Zr2Nb3CrN6 (P3m1), AFM stacking of FM (10-10) layers; hybrid DFT (HSE06) (remark: doubtful: it includes the strain energy of another functional's geometry); E − E(FM start): 58.84 meV per Cr atom
Cr2Pd3Pt3 (Fmmm), AFM stacking of FM (001) layers; DFT (r2SCAN) (remark: doubtful: it includes the strain energy of another functional's geometry); E − E(FM start): 50.85 meV per Cr atom
ordered CrTeBr0.5I0.5 (Pmm2), AFM stacking of FM (010) layers; MS0 (remark: doubtful: it includes the strain energy of another functional's geometry); E − E(FM start): 30.79 meV per Cr atom
NaCrHfTe4 (Cm), spins alternating (001) planes; r2SCAN+rVV10 (remark: doubtful: it includes the strain energy of another functional's geometry); E − E(FM start): -9.33 meV per Cr atom
CsRbMgCrH6 (P3m1), spin-unpolarized; DFT (r2SCAN); E − E(FM start): 1512 meV per Cr atom
Zr2Cr2CN3 (Imm2), spin-unpolarized; DFT (r2SCAN) (remark: doubtful: it includes the strain energy of another functional's geometry); E − E(FM start): 147.9 meV per Cr atom
CrPtF6 (P-1), AFM stacking of FM (100) layers; DFT (PBEsol) (remark: doubtful); E − E(FM start): 84.65 meV per Cr atom
LaCrCl2F4 (I4/mmm), spins alternating (101) planes; PBEsol+U (remark: doubtful: it includes the strain energy of another functional's geometry); E − E(FM start): -1.28 meV per Cr atom
Cr2Pd3Pt5 (Pm), no spin; vdW-DF2 (remark: doubtful: it includes the strain energy of another functional's geometry); E − E(FM start): 764.6 meV per Cr atom
layered lithium chromite (R-3m), AFM stacking of FM (0001) layers; PBEsol+U (remark: doubtful: it includes the strain energy of another functional's geometry); E − E(FM start): -0.04 meV per Cr atom
Na6CrS4 (P63mc), AFM stacking of FM (0001) layers; SCAN+rVV10 (remark: doubtful: it includes the strain energy of another functional's geometry); E − E(FM start): 4.38 meV per Cr atom
SrCrF4 (I4/mcm), no spin; DFT (PBEsol) (remark: doubtful: it relaxed to a cell whose proportions differ from the given one's by over 8%); E − E(FM start): 3021 meV per Cr atom
BaCrF6 (R-3m), spins alternating (10-11) planes; DFT (r2SCAN) (remark: doubtful: the run may have ended in a false, metastable or unconverged electronic or spin state); E − E(FM start): 12.37 meV per Cr atom
CrGaBr2F (P4/mmm), AFM stacking of FM (001) layers; hybrid DFT (HSE06) (remark: doubtful: it includes the strain energy of another functional's geometry); E − E(FM start): -20.21 meV per Cr atom
Rb2CrCl2Br2 (I4/mmm), AFM stacking of FM (001) layers; PBEsol+U+SOC (remark: doubtful: it includes the strain energy of another functional's geometry); E − E(FM start): -14.30 meV per Cr atom
CrZn3 (I4/mmm), spins alternating (110) planes; hybrid DFT (HSE06) (remark: doubtful: it includes the strain energy of another functional's geometry); E − E(FM start): 22.54 meV per Cr atom